Calculated properties

amorphous SiO2 with a surface F coverage of 4.1 nm⁻², etch step (*O)3SiF + HF(g) → (*O)2SiF2 + *OH (HF breaking the Si-O back bond), at the Si that starts bonded to F at 1.56, O at 1.61, O at 1.62 and O at 1.64 Å, whose 1.64 Å bond breaks, 1.45 nm² cell by HSE06-D3(BJ)//r2SCAN+rVV10 with a CCSD(T) cluster correction (remark: not checked against measurements; one patch of a glass that a learned potential made; one site of one small amorphous model; the surface is metastable, as it has a lower form) → adsorption energy before reaction (negative if bound) -0.24 eV, reaction energy (from the separated reactants to the product) -1.17 eV
Si(100)-(2×1), with one OH and one H on each dimer, and every OH on the same side of the row, reaction O-H* + Si2Cl6 → O-Si(SiCl3)Cl2* + HCl (first ligand exchange; SiCl3 = trichlorosilyl), 1.18 nm² cell by HSE06-D3(BJ)//r2SCAN+rVV10 with a CCSD(T) cluster correction (remark: not checked against measurements) → adsorption energy before reaction (negative if bound) -0.72 eV, reaction energy (from the separated reactants to the separated products) -0.90 eV, reaction energy (from the separated reactants to the adsorbed products, before desorption) -0.97 eV, desorption energy of the gaseous product 0.08 eV